First-principles data

1. yttrium oxyorthogermanate [Cmc2₁]: r2SCAN meta-GGA static dielectric constant 13.5
2. NaBeBi intermetallic [P6₃/mmc]: DFT (PBEsol) (remark: doubtful) static dielectric constant 17.5
3. tetragonal KN3 [I4/mcm]: DFT (PBEsol) static dielectric constant 5.8 [experimental value: static permittivity 6.9]
4. Na2ScO6I [R-3]: SOGGA static dielectric constant 21.4
5. monoclinic gallia, +2% (001) biaxial strain, out-of-plane dimension fixed: r2SCAN meta-GGA static dielectric constant 11.6 [experimental value: unstrained Ga2O3 (β, monoclinic, C2/m): static permittivity 10]
6. RbSrCaO6I [R3], at 10 GPa: DFT (PBEsol) static dielectric constant 9.3
7. KICl2 [P63/mmc]: DFT (PBEsol) static dielectric constant 5.6
8. ordered PbCdS₁.₅Te₀.₅ [Cm]: DFT (PBEsol) (remark: doubtful) static dielectric constant 60.1
9. ordered ZnSe₀.₂Te₀.₈ [R3m]: DFT (PBEsol) (remark: doubtful) static dielectric constant 11.6
10. TiAuGa [F-43m]: DFT (PBEsol) (remark: doubtful) static dielectric constant 27.9
11. Cs₃HF₂ [P-3m1]: DFT (PBEsol) static dielectric constant 9.9
12. AgBGeO₄ [I-4]: DFT (PBEsol) static dielectric constant 8.1
13. α-bismuth trioxide, at a pressure of 15 GPa: DFT (PBEsol) static dielectric constant 31.8 [experimental value: Bi2O3 (P21/c) at ambient pressure: static permittivity 18.2 (298 K, at 2 MHz)]
14. K2NiCl4 [P4/mmm]: DFT (PBEsol) (remark: doubtful) static dielectric constant 4.9
15. calcium tungsten oxide [P2/c]: r2SCAN+D3(BJ)-ATM static dielectric constant 13.1 [experimental value: CaWO4 (I41/a): static permittivity 10 (ceramic, microwave frequency, sintered 1150 C)]
16. GaScGe2O7 [C2]: r2SCAN meta-GGA static dielectric constant 18.1
17. InCaGeH [P3m1]: DFT (PBEsol) (remark: doubtful) static dielectric constant 31.1
18. Zn₃Cd₃S₄Se₂ [P3m1]: DFT (PBEsol) (remark: doubtful) static dielectric constant 9.8
19. ordered Mg₀.₅Zn₀.₅Se [P3m1]: DFT (PBEsol) static dielectric constant 8.8
20. sodium thallium iodide (Na₃TlI₄) [Cmmm]: r2SCAN+D3(BJ) static dielectric constant 8.8
21. calcium magnesium phosphide (CaMg₅P₄) [P-3m1]: DFT (PBEsol) static dielectric constant 17.8
22. cesium rubidium calcium hydride (CsRbCaH₄) [I4mm], under +4.5% shear between [100] and [001]: DFT (PBEsol) static dielectric constant 9.5
23. K4ZnSb2 [R-3m]: DFT (PBEsol) (remark: doubtful) static dielectric constant 8.6
24. ordered K₁.₅Rb₀.₅PdO₂ [Cm]: DFT (PBEsol) static dielectric constant 9.7
25. calcium zinc oxide (CaZn₇O₈) [P3m1]: r2SCAN meta-GGA static dielectric constant 9.0
26. Au₂HPS₄ [P1], +3% (001) biaxial strain, out-of-plane dimension fixed: DFT (PBEsol) static dielectric constant 6.8
27. Al₃P₂As [I-4m2]: DFT (PBEsol) static dielectric constant 10.9
28. AuAgK₂Cs₂Sb₂ [P-1]: r2SCAN meta-GGA (remark: doubtful) static dielectric constant 11.2
29. ZnCdSn3O8 [Cm], +1% uniaxial strain along [010]: DFT (PBEsol) (remark: doubtful) static dielectric constant 11.9
30. ordered KBr₀.₂₅Cl₀.₇₅ [Imm2]: DFT (PBEsol) static dielectric constant 4.0
31. potassium rhodium oxide (KRhO₂) [P-3m1]: DFT (PBEsol) static dielectric constant 10.7
32. ordered BeCd₀.₅Hg₀.₅Se₂ [I-4]: DFT (PBEsol) static dielectric constant 12.3